| formula | case | functional | remark | result |
|---|---|---|---|---|
| polar o-phase (Pca21) Hf0.5Zr0.5O2 (111) film with 5 layers of metal ions and vacuum on both sides | polar axis c, Hf and Zr in alternate planes, 1×2 cell, with 1 × (F⁻ added on the positive face and O replaced by F on the negative face) per 91 Å² cell | r2SCAN+rVV10 | not checked against measurements | effective coordination number in cation layer 1 (counted from the polarization's positive face) 5.7; effective coordination number in cation layer 2 (counted from the polarization's positive face) 6.7; effective coordination number in cation layer 3 (counted from the polarization's positive face) 6.8; effective coordination number in cation layer 4 (counted from the polarization's positive face) 6.7; effective coordination number in cation layer 5 (counted from the polarization's positive face) 5.8 |
| a free-standing (101) film of 5 cation layers cut from tetragonal (P42/nmc) HfO2 | indexed on a 3.6 × 3.6 × 5.2 Å cell, 1×2 cell, bare | r2SCAN+rVV10 | not checked against measurements; it may have no barrier to the lower form; only metastable | effective coordination number in cation layer 1 (counted from the surface, mean of both faces) 5.8; effective coordination number in cation layer 2 (counted from the surface, mean of both faces) 6.9; effective coordination number in cation layer 3 (counted from the surface, mean of both faces) 6.8 |
| polar o-phase (Pca21) ZrO2 (111) film with 2 layers of metal ions and vacuum on both sides | polar axis c, with 4 H2O taken up on each face per 46 Å² cell | r2SCAN+rVV10 | not checked against measurements | effective coordination number in cation layer 1 (counted from the polarization's positive face) 6.4; effective coordination number in cation layer 2 (counted from the polarization's positive face) 6.4 |